DFT results

Within r2SCAN meta-GGA, Mn2Na3S4 (space group C2/c) is found to have a largest atomic magnetic moment of 3.78 μB, a saturation magnetization of 0.00 T, a magnitude of the spin polarization at the Fermi level of 0.0 % and a magnetic energy difference ΔE = E_other − E_FM (lowest-energy other order) of -110 meV per magnetic atom. Within r²SCANh, S2TlY (space group R-3m) is found to have an E_f of -1.8 eV per atom. Within r²SCAN+rVV10, AgBiBr6Cs2 double perovskite is found to have a mean atomic volume of 35 Å³ per atom. Within r²SCAN+rVV10, Br2Ce3O3 (space group P4/nmm) is found to have an E_f of -3.1 eV per atom.